According to DFT (r2SCAN), Cl at the Σ19 (331) symmetric tilt boundary about the [1-10] axis in fcc Cu (substituting for Cu 0.9 Å from the boundary plane, one solute atom per 1.11 nm²) (remark: this method missed its lab check) has a segregation energy from a substitutional site in bulk Cu (negative if bound) of -0.68 eV.